DFT results

Calculations on TiAlB4 (P6/mmm) (+3% biaxial strain in the (11-20) plane, other dimensions held) with PBEsol yield a N(E) within ~0.4 eV of E_F of 0.215 states/eV per atom, an E_strain of 25.29 meV/atom and an average in-plane stress (tensile positive) of 15.08 GPa.

Calculations on MgHg2ZnS4 (#160) with SCAN+rVV10 yield a formation energy per atom of -0.74 eV/atom.